Computed values

Ba2La2O5 (Pnma), holes; HSE06 + SOC; thermopower S with 1e+18 carriers/cm³ at 600 K: 746 uV/K; thermopower S with 1e+19 carriers/cm³ at 600 K: 547 uV/K; thermopower S with 1e+20 carriers/cm³ at 600 K: 351 uV/K; thermopower S with 1e+21 carriers/cm³ at 600 K: 159 uV/K
Ba3ZrTi2O9 (barium zirconium titanium oxide) (P-3m1); r²SCAN (remark: has imaginary modes); most imaginary phonon frequency: -122 cm^-1; maximum phonon frequency: 778 cm^-1
NdAg2Si2 (neodymium silver silicide) (I4/mmm); r²SCAN; energy below which phonons contribute half of the electrical resistivity at 77 K: 13 meV
AgAuBaSe4Sn (C2); r2SCAN+rVV10 and r2SCAN; peak electromechanical coupling k² of the shear thickness mode: 6.2 %; largest effective e31 of a substrate-clamped film: 0.36 C/m2; highest piezoelectric harvester figure of merit: 1.1 GPa